Simulation summary

Formula; System; Method; Remark; log10(R_Mo(110)/R_SiO₂) for uptake at 150 °C; log10(R_Mo(110)/R_SiO₂) for uptake at 250 °C
bare Mo(110) versus amorphous SiO2 with 4.1 OH per nm²; "initial uptake of trimethylindium after the inhibitor (dimethylamino)trimethylsilane (100 Pa; a full layer wherever it stays), precursor at 10 Pa"; transition-state theory on rev-vdW-DF2//r2SCAN+rVV10 (no better than guessing on published processes); "this method missed its lab check on sticking probabilities; first steps on ideal surfaces, not a film's selectivity; one patch of a glass that a learned potential made; the slab has a lower form; this approach missed its lab check on selectivity; uptake on Mo(110) is rough; uptake on SiO2 may be too high"; 7.6; 6.4